- Pd₇GeSb₂ [I4/mmm]: r²SCAN reflectance (450 nm) 55 %, reflectance (550 nm) 62 %, reflectance (633 nm) 63 %, reflectance (650 nm) 63 %
- hafnium nickel silicide Hf₂NiSi [P2₁/m]: r²SCAN reflectance (450 nm) 40 %, reflectance (550 nm) 45 %, reflectance (633 nm) 53 %, reflectance (650 nm) 54 %
- intermetallic Y₂Pd₇Al₁₂ [P6̄]: r²SCAN reflectance (450 nm) 49 %, reflectance (550 nm) 51 %, reflectance (633 nm) 55 %, reflectance (650 nm) 56 %
- intermetallic Sc₂HfPd [P4/mmm]: r²SCAN reflectance (450 nm) 50 %, reflectance (550 nm) 50 %, reflectance (633 nm) 63 %, reflectance (650 nm) 64 %
- ZrFe4Pd [F-43m]: r²SCAN reflectance (450 nm) 54 %, reflectance (550 nm) 63 %, reflectance (633 nm) 62 %, reflectance (650 nm) 62 %
- magnesium platinum tin phosphide MgPt₇Sn₂P₂ [I4/mmm]: r²SCAN reflectance (450 nm) 59 %, reflectance (550 nm) 59 %, reflectance (633 nm) 58 %, reflectance (650 nm) 58 %
- intermetallic AcPd₃Au₂ [P6/mmm]: r²SCAN reflectance (450 nm) 53 %, reflectance (550 nm) 56 %, reflectance (633 nm) 57 %, reflectance (650 nm) 57 %
- intermetallic BaIr₂Al₅ [Immm]: r²SCAN reflectance (450 nm) 37 %, reflectance (550 nm) 42 %, reflectance (633 nm) 53 %, reflectance (650 nm) 54 %
- intermetallic Y₂Pd₅Zn₂In [P4/mbm]: r²SCAN reflectance (450 nm) 47 %, reflectance (550 nm) 60 %, reflectance (633 nm) 63 %, reflectance (650 nm) 64 %
- MgGaAl14 [Amm2]: r²SCAN reflectance (450 nm) 94 %, reflectance (550 nm) 94 %, reflectance (633 nm) 93 %, reflectance (650 nm) 93 %
- niobium molybdenum boride Nb₃Mo₃B₄ [Amm2]: r²SCAN reflectance (450 nm) 54 %, reflectance (550 nm) 55 %, reflectance (633 nm) 54 %, reflectance (650 nm) 54 %
- silver cobalt palladium selenide AgCo₃Pd₂Se₈ [R3m]: r²SCAN reflectance (450 nm) 46 %, reflectance (550 nm) 48 %, reflectance (633 nm) 48 %, reflectance (650 nm) 48 %
- barium palladium tin antimonide Ba₂Pd₄SnSb₃ [P4̄m2]: r²SCAN reflectance (450 nm) 25 %, reflectance (550 nm) 48 %, reflectance (633 nm) 61 %, reflectance (650 nm) 62 %
- holmium ruthenium germanide HoRuGe [Pnma]: r²SCAN reflectance (450 nm) 46 %, reflectance (550 nm) 46 %, reflectance (633 nm) 49 %, reflectance (650 nm) 50 %
- Sc2Zn2Al [P4/mbm]: r²SCAN reflectance (450 nm) 54 %, reflectance (550 nm) 57 %, reflectance (633 nm) 55 %, reflectance (650 nm) 56 %
- intermetallic LaMgIn₂Al [I4̄m2]: r²SCAN reflectance (450 nm) 58 %, reflectance (550 nm) 58 %, reflectance (633 nm) 58 %, reflectance (650 nm) 57 %